We ran r²SCAN-D4/SMD//B3LYP-D4 on the aqueous oxidation of the Si-H bond of Si(SiH3)(NH2)(OH)-H (a cluster model of silicon with nitrogen) by HO2⁻ (1 M etchant, +3 explicit H2O, multi-step oxidation) (remark: this method missed its lab check; the change with temperature is unreliable; probably overstates the barrier, as another protonated group would leave first; B3LYP-D4 and ωB97M-V disagree, so the saddle may be misplaced) and found that its log10 of the Eyring rate per bond in s⁻¹ (80 °C, 1 mol/L of etchant) is 7.2.

When the aqueous cleavage of the Si-Si bond of SiH(OSiH3)2-SiH3 (a cluster model of silicon's native oxide) by OH⁻ (3 further explicit waters, etchant at 1 mol/L, associative path) is calculated with r²SCAN-D4/SMD//B3LYP-D4 (remark: this method missed its lab check; the change with temperature is unreliable), the log10 of the Eyring rate per bond in s⁻¹ (80 °C, 1 mol/L of etchant) is 6.6.

When the oxalic-acid wet-etch step cleaving the Ti-O bond of Ti(OH)₃-OTi(OH)₃, a cluster representing TiO₂, in water (3 added explicit waters, c(etchant) = 1 mol/L, via initial addition of the new group to the metal) is calculated with LC-ωPBE-D3(BJ)/SMD//B3LYP-D4 (remark: this method missed its lab check; the change with temperature is unreliable; the metal has fewer neighbors than in many solids, so may react far more easily than its film; the metal may hold too few waters; ωB97M-V's barriers on metals are below measured ones; forms with a further bridge, which can be much lower, were left out), the log10 of the Eyring rate per bond in s⁻¹ (80 °C, 1 mol/L of etchant) is 5.4.

We ran ωB97M-V/C-PCM//B3LYP-D4 on H₂O₂-mediated oxidation of the Ge–Ge bond of Ge(SiH₃)₂(OH)-GeH₃ (a molecular model of SiGe) in water (3 additional explicit water molecules, 1 M etchant, single-step oxidation) (remark: this method missed its lab check; the change with temperature is unreliable; ωB97M-V's barriers for Ge and SiGe are far above those from measured etch rates) and found that its log10 of the Eyring rate per bond in s⁻¹ (80 °C, 1 mol/L of etchant) is -10.6.